crystal & space group & functional & result \\
\hline
Ga8La3 & Immm & r²SCAN & elastic constant (C44) 54.0 GPa; elastic constant (C55) 58.1 GPa; elastic constant (C66) 53.8 GPa \\
K2O19Si8Zn2 & C2 & r²SCAN & elastic constant (C44) 33.2 GPa; elastic constant (C55) 39.1 GPa; elastic constant (C66) 41.7 GPa; elastic constant (C15) -12.3 GPa; elastic constant (C25) 3.4 GPa; elastic constant (C35) -15.4 GPa \\
RhSeTe2Y4 & P2/m & r2SCAN+rVV10 & elastic constant (C44) 49.6 GPa; elastic constant (C55) 36.9 GPa; elastic constant (C66) 37.5 GPa; elastic constant (C15) -9.4 GPa; elastic constant (C25) 14.7 GPa; elastic constant (C35) -2.3 GPa \\
B5La2 & C2/c & r²SCAN & elastic constant (C44) 88.6 GPa; elastic constant (C55) 90.4 GPa; elastic constant (C66) 33.4 GPa; elastic constant (C15) 59.5 GPa; elastic constant (C25) -5.0 GPa; elastic constant (C35) -29.5 GPa \\
O12WY6 & R-3 & r²SCAN & elastic constant (C11) 248 GPa; elastic constant (C12) 122 GPa; elastic constant (C13) 97.6 GPa; elastic constant (C33) 274 GPa; elastic constant (C44) 79.6 GPa; elastic constant (C14) -6.8 GPa \\
H2TeZr & R3m & r²SCAN & elastic constant (C11) 199 GPa; elastic constant (C12) 51.2 GPa; elastic constant (C13) 32.0 GPa; elastic constant (C33) 178 GPa; elastic constant (C44) 41.3 GPa; elastic constant (C14) 6.3 GPa \\
NiRh2Se4 & C2/m & r²SCAN & elastic constant (C46) 6.5 GPa \\
KO8P2W & P21/c & r2SCAN+U & elastic constant (C11) 76.9 GPa; elastic constant (C12) 27.0 GPa; elastic constant (C13) 18.8 GPa; elastic constant (C22) 85.2 GPa; elastic constant (C23) 26.8 GPa; elastic constant (C33) 57.9 GPa \\
Ag2Ba2O2Se2Zn & I4/mmm & r²SCAN & elastic constant (C11) 119 GPa; elastic constant (C12) 70.5 GPa; elastic constant (C13) 46.0 GPa; elastic constant (C33) 78.4 GPa; elastic constant (C44) 37.7 GPa; elastic constant (C66) 54.4 GPa \\
AuEu3O6 & P-1 & r²SCAN & elastic constant (C11) 208 GPa; elastic constant (C12) 96.5 GPa; elastic constant (C13) 111 GPa; elastic constant (C22) 289 GPa; elastic constant (C23) 77.1 GPa; elastic constant (C33) 155 GPa \\
In3Sn5 & Pmmm & r²SCAN & elastic constant (C44) 3.7 GPa; elastic constant (C55) 26.0 GPa; elastic constant (C66) 2.4 GPa \\
AgMoO6P & P21/c & r²SCAN & elastic constant (C44) 25.4 GPa; elastic constant (C55) 15.4 GPa; elastic constant (C66) 26.9 GPa; elastic constant (C15) 5.9 GPa; elastic constant (C25) -3.2 GPa; elastic constant (C35) -1.2 GPa \\